Computed values

Q: What does r2SCAN give for YCu2 in Imma?
A: The centroid of the Y-projected phonon DOS is 122 1/cm and the centroid of the Cu-projected phonon DOS is 137 1/cm.

Q: What does r2SCAN with spin–orbit coupling give for conduction-band electrons in orthorhombic SrPbO3 (remark: The undoped crystal's own electrons and holes change the coefficient by 10 μV/K or more up to 10¹⁸ per cm³ at 900 K, and the second set's often at heavier doping and lower temperature too. Those values hang on the gap, and on giving electrons and holes the same relaxation time. r2SCAN usually makes a gap too narrow. HSE06 gives these bands a gap of 1.36 eV)?
A: The highest power factor normalised by the relaxation time at 300 K is 3.2 ×10¹⁰ W/(m K² s), the highest power factor normalised by the relaxation time at 600 K is 9.2 ×10¹⁰ W/(m K² s) and the highest power factor normalised by the relaxation time at 900 K is 18 ×10¹⁰ W/(m K² s).

Q: What does r2SCAN+rVV10 give for hexagonal LaCl3 in P6_3/m, no. 176 (300 K)?
A: The frequency at 50% cumulative lattice thermal conductivity for 100 nm grains is 57 1/cm and the frequency at 90% cumulative lattice thermal conductivity for 100 nm grains is 166 1/cm.

Q: What does r2SCAN+rVV10 give for wurtzite MgSe in P6_3mc, no. 186?
A: The root mean square atomic displacement (Mg, ∥ c, 298 K) is 0.128 angstrom, the r.m.s. amplitude of thermal vibration of Mg transverse to the c-axis at T = 298 K is 0.123 angstrom, the root mean square atomic displacement (Se, ∥ c, 298 K) is 0.118 angstrom and the r.m.s. amplitude of thermal vibration of Se transverse to the c-axis at T = 298 K is 0.115 angstrom.

Q: What does r2SCAN+rVV10 give for rhombohedral SnS2 in R-3m, no. 166 (600 K)?
A: The size of cubic forces relative to harmonic forces in per cent for classical thermal motion is 22, the % of heat-carrying phonon scattering from 4ph processes is 8 and the Wigner coherence term as a percentage of total κ_L is 3.

Q: What does r2SCAN give for rhombohedral SrRu2O8 in R-3, no. 148?
A: The root mean square atomic displacement (Sr, ∥ c, 298 K) is 0.145 angstrom, the r.m.s. amplitude of thermal vibration of Sr transverse to the c-axis at T = 298 K is 0.121 angstrom, the root mean square atomic displacement (Ru, ∥ c, 298 K) is 0.141 angstrom, the r.m.s. amplitude of thermal vibration of Ru transverse to the c-axis at T = 298 K is 0.122 angstrom, the root mean square atomic displacement (O, ∥ c, 298 K) is 0.182 angstrom and the r.m.s. amplitude of thermal vibration of O transverse to the c-axis at T = 298 K is 0.161 angstrom.

Q: What does r2SCAN with spin–orbit coupling give for conduction-band electrons in orthorhombic K2GeAs2 in Ibam, no. 72 (remark: The undoped crystal's own electrons and holes change the coefficient by 10 μV/K or more up to 10¹⁸ per cm³ at 900 K, and the second set's often at heavier doping and lower temperature too. Those values hang on the gap, and on giving electrons and holes the same relaxation time. r2SCAN usually makes a gap too narrow. HSE06 gives these bands a gap of 1.58 eV)?
A: The thermoelectric power (TEP) at 300 K with doping of 1e+18 per cubic centimetre is -593 μV K⁻¹, the thermoelectric power (TEP) at 300 K with doping of 1e+19 per cubic centimetre is -396 μV K⁻¹, the thermoelectric power (TEP) at 300 K with doping of 1e+20 per cubic centimetre is -210 μV K⁻¹ and the thermoelectric power (TEP) at 300 K with doping of 1e+21 per cubic centimetre is -76 μV K⁻¹.

Q: What does r2SCAN+rVV10 give for monoclinic CrSbSe3 in P2_1/m, no. 11 (600 K)?
A: The κ_L along a is 2.6 W/(m K), the κ_L,b is 4.1 W/(m K) and the lattice part of the thermal conductivity along c is 0.56 W/(m K).